Computed values

HSE predicts that the (10-10) face of Sc2ZrN3 (P-3m1) (8.3 Å thick film) (remark: doubtful: it includes the strain energy of another functional's geometry) has a surface energy of 2.85 J m⁻².

HSE gives a thin film exposing the (100) face of LaNiCuSi2 (roughly 8 angstroms thick, using the ordered phase's crystallographic axes, outermost copper atoms replaced by zinc) a work function of 4.02 eV.

r²SCAN predicts that the (100) surface of LaPtGa2 (Cmcm) (8.7 Å film) has an average nearest-neighbour interatomic distance of 2.645 angstrom, a geometric slab thickness excluding atomic radii of 6.842 angstrom and a minimum nearest-neighbour distance of 2.460 angstrom.

HSE predicts that Cs2Ni3S4 (Fmmm) has a calculated lowest direct band-gap energy E_dir of 2.801 eV.

GGA-PBEsol predicts that SiGe (P4122) has a lattice constant a of 5.542 angstrom, a cell parameter along the c axis of 5.544 angstrom, a crystallographic density D_x of 3.928 g/cc, an average nearest-neighbour interatomic distance of 2.383 angstrom and a smallest separation between two non-hydrogen atoms of 2.366 angstrom.

AM05 gives Bi4Se3O4 (Amm2) (remark: doubtful: it includes the strain energy of another functional's geometry) a ΔE_f of -0.83 eV atom⁻¹.

BEEF-vdW gives Mn3SnC (Cmcm) (remark: doubtful: it includes the strain energy of another functional's geometry) a ΔE_f of 0.01 eV atom⁻¹.

r²SCAN+D3(BJ) predicts that a Bi atom occupying a Se lattice site (Bi_{Se}) in Ta2CrS5Se (Cm) (1 in every 4 substituted) (remark: doubtful: a label or description may not fit the structure that was computed) has an average of the 3 shortest interatomic distances from the doping site of 3.049 angstrom.

rVV10 predicts that a nanosheet of manganese(II) fluorosulfate (MnS2O6F2) (P-3) (2-layer stack) has an ionization energy of 6.39 eV.

HSE predicts that a neutral Cu vacancy (next to 4 Al, 2 Cu and 2 V) in VCu5Al2 (Pmmm) (32-atom cell) has an electronic density of states near the Fermi level (within about 0.4 eV) of 0.196 states/eV per atom, a net magnetic moment of the simulation cell (spin only) of 0.000 μ_B and a max. atomic spin moment m_s of 2.445 μ_B.

GGA-PBEsol gives Rb3Li3Zn2CdS6 (F222) a calculated bandgap of 2.30 eV.

r²SCAN predicts that the (101) face of BaScAs (P4/nmm) (11.9 Å thick film) has an average nearest-neighbour interatomic distance of 2.925 angstrom, a geometric slab thickness excluding atomic radii of 10.80 angstrom and a minimum nearest-neighbour distance of 2.648 angstrom.

HSE gives the (010) surface of Fe2C (Pbcm) (9.7 Å film) a calculated bandgap of 0.00 eV.

GGA-PBEsol predicts that Co6BGe2 (P-62m) has a ΔE_f of -0.20 eV atom⁻¹.

r²SCAN predicts that WNiGe (Pnma) has a crystallographic density D_x of 13.01 g/cc, an average nearest-neighbour interatomic distance of 2.420 angstrom, a lattice constant a of 6.223 angstrom, a b lattice parameter of 3.604 angstrom, a cell parameter along the c axis of 7.176 angstrom and an average distance from W to its 16 nearest neighbors of 2.911 angstrom.

GGA-PBEsol predicts that the (10-10) surface of Ba6NiAu (P-31c) (13.3 Å film) has a surface energy of 0.40 J m⁻².

LDA gives an I atom occupying a Te lattice site (I_{Te}) (site 3 of 3) in CdZn3SeTe3 (R3m) (1 in every 12 substituted) (remark: doubtful: it includes the strain energy of another functional's geometry) a ΔE_sub of 0.85 eV.

GGA-PBEsol gives Ag4Hg2Sn2Se3S5 (P1) a V/N of 25.1 Å³/atom.

SevenNet-0 (machine-learned potential) gives the (010) face of Cd2HgTe3 (Cc) (13.8 Å thick film) a surface energy of 0.12 J m⁻².

GGA-PBEsol predicts that a Pd atom occupying an Y lattice site (Pd_{Y}) in Y2C3N6 (P-1) (1 in every 6 substituted) (remark: doubtful) has a net magnetic moment of the simulation cell (spin only) of 0.332 μ_B and a max. atomic spin moment m_s of 0.154 μ_B.

GAM predicts that a neutral O vacancy (V_{O}) in Ba2ZrFeO6 (I4/mmm) (cell size N_atoms = 30) has an electronic density of states near the Fermi level (within about 0.4 eV) of 0.123 states/eV per atom, a spin polarization near E_F of 86.23 %, a net magnetic moment of the simulation cell (spin only) of 14 μ_B and a max. atomic spin moment m_s of 3.885 μ_B.

r²SCAN predicts that Pd2Au (C2/c) has a lattice constant a of 8.368 angstrom, a b lattice parameter of 4.880 angstrom, a cell parameter along the c axis of 5.462 angstrom, a crystallographic density D_x of 14.27 g/cc, an average nearest-neighbour interatomic distance of 2.778 angstrom and an interaxial angle β in the conventional cell of 121.2 degrees.

GGA-PBEsol gives neutral antisite Cu on the Ni sublattice (Cu_{Ni}) (next to 1 Cu and 11 Ni) in Ni8Cu (I4/mmm) (Ni-rich environment, 27 atoms per supercell) an energy of formation of -0.09 eV.

r²SCAN gives the (010) face of TaPt5 (Cmmm) (17.7 Å thick film) an average nearest-neighbour interatomic distance of 2.720 angstrom, a geometric slab thickness excluding atomic radii of 15.54 angstrom and a minimum nearest-neighbour distance of 2.682 angstrom.